DFT results

Formula  Symmetry  Case  Theory  Result
tetragonal LiCaVO4 (lithium calcium vanadium oxide)  I-4  -  r2SCAN+U  mass per unit volume 3.14 g/cm^3; formation energy ΔEcp relative to the most competing phases 41 meV per atom
trigonal Lu2InN3 (lutetium indium nitride)  P-3m1  -  r2SCAN  mass per unit volume 10.72 g/cm^3; formation energy ΔEcp relative to the most competing phases 63 meV per atom; cohesive energy (E_coh) 5.59 eV per atom
cubic RbBaAlF6 (rubidium barium aluminum fluoride)  F-43m  start: r²SCAN  G₀W₀@r2SCAN  minimum over k of Ec(k) − Ev(k) in r2SCAN-based G0W0 12.49 eV; ΔEg (direct minus fundamental, G0W0 from r²SCAN) 0.00 eV
tetragonal intermetallic Sc2CuGa8  P4/mmm  -  r2SCAN  mass per unit volume 6.42 g/cm^3; cohesive energy (E_coh) 3.53 eV per atom; DOS(EF) 0.34 per eV per atom
rhombohedral CsMnCl4 (cesium manganese chloride)  R-3  -  r2SCAN+U+rVV10  bulk modulus 16 GPa
monoclinic Cu2SiS3  -  -  the RPA on the volume (on PBEsol's orbitals)  V_RPA 17.57 Å^3/atom
monoclinic K8Fe3S8 (potassium iron sulfide)  C2  -  r2SCAN  mass per unit volume 2.33 g/cm^3; formation energy ΔEcp relative to the most competing phases 16 meV per atom; cohesive energy (E_coh) 3.51 eV per atom
triclinic RbPdAuCl4 (rubidium palladium gold chloride)  P-1  -  r2SCAN  cell volume per atom 28.2 Å^3/atom